Calculated properties

| crystal | space group | case | theory | remark | work function [eV] |
|---|---|---|---|---|---|
| Zr3C2 | R-3m | (11-20) face, 6.6 Å thick film | r2SCAN+SOC | - | 3.0 |
| V2Mo2C3 | C2/m | (001) face, 5.1 Å thick film | r²SCAN | - | 3.8 |
| TiPd2Zn3 | P4mm | (110) face, 6.7 Å thick film | LDA | - | 4.4 |
| Hf4ZrC5 | I4/m | (110) face, 5.2 Å thick film | HSEsol | doubtful | 3.8 |
| PtAu2 | P-3m1 | (11-20) face, 7.1 Å thick film | r²SCAN | - | 5.1 |
| RuNi2Cu | P4/mmm | (110) face, 5.4 Å thick film | BEEF-vdW | - | 5.0 |
| La2Pd2Sn | P4/mbm | (100) face, 11.7 Å thick film | HSE | - | 2.5 |
| TiNiCu2 | P2_1/m | (010) face, 5.6 Å thick film | LDA | - | 4.3 |
| MgLa2N2 | I4/mmm | (100) face, 9.3 Å thick film | r²SCAN | - | 2.5 |
| Mn4CuS8 | F-43m | (001) face, 13.8 Å thick film | WC | not the ground state | 5.3 |
| Au8Al | I4/mmm | (101) face, 14.4 Å thick film | HSE | - | 4.9 |
| Sc3ZnAl3Ge2 | P-62m | (10-10) face, 5.9 Å thick film | LDA | - | 3.5 |
| Zr4RhGe | I422 | (100) face, 9.8 Å thick film | HISS+SOC | - | 3.1 |
| Sr3MgIn | Cmcm | (001) surface, 5.8 Å film | LDA | - | 1.7 |
| MnNi5 | Cmmm | (100) face, 7.0 Å thick film | GGA-PBEsol | - | 4.8 |
| Y5Pd4Ga | P4/mmm | (110) face, 4.9 Å thick film | HSE | - | 3.0 |